DFT results

HSE06 gives YIn4N5 (space group I4/m, no. 87) a theoretical E_g of 1.42 eV.
HSEsol+SOC gives ordered InAs0.5P0.5 (space group P-4m2, no. 115) ((001) in-plane biaxial strain of -1.2%) a theoretical E_g of 0.73 eV.
HSE06@PBE predicts that InGaAlN3 (space group P3m1, no. 156) has a theoretical E_g of 1.58 eV.
PBE gives GeSi2N4 (space group Pm, no. 6) (under 5 GPa pressure) a theoretical E_g of 3.72 eV.